Calculated properties

When the reaction SiH3Cl(g) → SiH3* + Cl* (dissociative adsorption) at two neighbouring atoms of a step's edge (bare Si and bare Si) on otherwise H-covered Si(001)-2×1 with unrebonded SB steps (4.73 nm² cell) is calculated with transition-state theory on HSE06-D3(BJ)//r2SCAN+rVV10 (remark: r2SCAN+rVV10 missed its lab check on barriers; a spin crossing wasn't calculated), the decadic logarithm of the rate per available site in 1/s, from the gas phase over the barrier, at 1 Torr and 400 °C is 2.6, the decadic logarithm of the rate per available site in 1/s, from the gas phase over the barrier, at 1 Torr and 600 °C is 2.4, the decadic logarithm of the rate per available site in 1/s, from the gas phase over the barrier, at 1 Torr and 800 °C is 2.4, the decadic logarithm of the rate per available site in 1/s, from the gas phase over the barrier, at 1 Torr and 1000 °C is 2.4, the log10 k_ads→TS (k in s⁻¹) at 400 °C is 9.8 and the log10 k_ads→TS (k in s⁻¹) at 600 °C is 10.2.